Computed values

Q: What does DFT-r2SCAN give for ordered Ba$_{0.5}$Ca$_{0.5}$Si [Amm2, No. 38]?
A: The unscreened plasma energy of free electrons is 2.43 eV, the least unscreened plasma energy over polarisations is 1.51 eV, the lowest plasmon is 11.39 eV, the sunlight absorbed by an opaque piece is 62 %, the daylight through a 10 nm film is 34 % and the width of hyperbolic range is 0.00 eV.

Q: What does DFT-r2SCAN give for ZnLa$_{4}$GeO [Cmcm, No. 63]?
A: The unscreened plasma energy of free electrons is 2.44 eV, the least unscreened plasma energy over polarisations is 2.31 eV, the lowest plasmon is 9.09 eV, the plasmonic quality −ε1/ε2 at 633 nm is 0.19, the sunlight absorbed by an opaque piece is 47 % and the daylight through a 10 nm film is 34 %.

Task: estimate the DFT-r2SCAN result for CrTi$_{2}$Si$_{2}$ [P4/mbm, No. 127].
Answer: unscreened plasma energy of free electrons 2.66 eV, least unscreened plasma energy over polarisations 2.54 eV, lowest plasmon 19.30 eV, sunlight absorbed by an opaque piece 45 %, daylight through a 10 nm film 18 % and width of hyperbolic range 0.00 eV

Q: What does DFT-r2SCAN give for ordered ZrGa$_{0.5}$Al$_{2.5}$ [Pbam, No. 55]?
A: The unscreened plasma energy of free electrons is 6.34 eV, the least unscreened plasma energy over polarisations is 6.10 eV, the lowest plasmon is 16.18 eV, the plasmonic quality −ε1/ε2 at 633 nm is 0.04, the sunlight absorbed by an opaque piece is 37 % and the daylight through a 10 nm film is 32 %.

Task: estimate the DFT-r2SCAN result for NiSrP [P2$_{1}$3, No. 198].
Answer: unscreened plasma energy of free electrons 1.43 eV, lowest plasmon 14.23 eV, plasmonic quality −ε1/ε2 at 633 nm 0.07, sunlight absorbed by an opaque piece 54 %, daylight through a 10 nm film 37 % and mean interband ε2 from 800 to 2500 nm 24

Task: estimate the DFT-r2SCAN result for RhIr2Pt [Pmm2].
Answer: unscreened plasma energy of free electrons 7.78 eV, least unscreened plasma energy over polarisations 6.99 eV, plasmonic quality −ε1/ε2 at 633 nm 0.96, sunlight absorbed by an opaque piece 18 %, daylight through a 10 nm film 10 % and width of hyperbolic range 0.00 eV

Q: What does DFT-r2SCAN give for ordered Hf$_{0.25}$Ti$_{0.75}$N [Pm$\bar{3}$m, No. 221]?
A: The unscreened plasma energy of free electrons is 7.64 eV, the lowest plasmon is 2.77 eV, the width of clear window above plasmon is 0.00 eV, the plasmonic quality −ε1/ε2 at 633 nm is 4.4, the sunlight absorbed by an opaque piece is 22 % and the daylight through a 10 nm film is 73 %.

Q: What does DFT-r2SCAN give for Y6AgZn5 [Cmmm]?
A: The unscreened plasma energy of free electrons is 3.46 eV, the least unscreened plasma energy over polarisations is 3.16 eV, the lowest plasmon is 12.50 eV, the sunlight absorbed by an opaque piece is 47 %, the daylight through a 10 nm film is 30 % and the width of hyperbolic range is 0.00 eV.

Q: What does DFT-r2SCAN give for In$_{3}$Cu$_{2}$NiZr$_{2}$Hf [Amm2, No. 38]?
A: The unscreened plasma energy of free electrons is 2.40 eV, the least unscreened plasma energy over polarisations is 1.79 eV, the lowest plasmon is 14.08 eV, the sunlight absorbed by an opaque piece is 45 %, the daylight through a 10 nm film is 22 % and the width of hyperbolic range is 0.00 eV.

Task: estimate the DFT-r2SCAN result for Ti$_{5}$Te [P$\bar{6}$2m, No. 189].
Answer: unscreened plasma energy of free electrons 2.86 eV, least unscreened plasma energy over polarisations 2.67 eV, lowest plasmon 18.26 eV, plasmonic quality −ε1/ε2 at 633 nm 0.03, sunlight absorbed by an opaque piece 41 % and daylight through a 10 nm film 18 %

Q: What does DFT-r2SCAN give for SrSi [Pnma, No. 62]?
A: The unscreened plasma energy of free electrons is 1.95 eV, the least unscreened plasma energy over polarisations is 1.42 eV, the lowest plasmon is 11.86 eV, the interband onset is 0.34 eV, the sunlight absorbed by an opaque piece is 63 % and the daylight through a 10 nm film is 33 %.

Task: estimate the DFT-r2SCAN result for Ir$_{2}$MnW [P4/mmm, No. 123].
Answer: unscreened plasma energy of free electrons 5.74 eV, sunlight absorbed by an opaque piece 38 %, daylight through a 10 nm film 9 %, width of hyperbolic range 0.00 eV and mean interband ε2 from 800 to 2500 nm 29